DFT results

## Li1 O4 Ti3 (C2/m), (001) surface plane
r2SCAN meta-GGA results
vacuum work function: 1.48 eV

## Pa1 Te5 (Cmcm), (010) surface plane
r²SCAN+rVV10 results
vacuum work function: 4.60 eV

## Ge2 P2 Sr3 (P2₁/m), (201̄) surface plane
r²SCAN+rVV10 results
vacuum work function: 2.47 eV

## Os1 Ru1 W1 (Cmcm), (110) surface plane
r2SCAN meta-GGA results
vacuum work function: 4.81 eV

## C3 In1 Zr4 (P6₃/mmc), (101̄0) surface plane
GGA-PBEsol results
vacuum work function: 3.66 eV

## C3 Mo2 U2 (C2/m), (311̄) surface plane
GGA-PBEsol results
vacuum work function: 3.52 eV

## Sc6SiS5 (C2/m), (131) surface
r2SCAN meta-GGA results
vacuum work function: 2.98 eV

## Bi3 S4 (R3̄m), (0001) surface plane
r2SCAN meta-GGA results
vacuum work function: 4.80 eV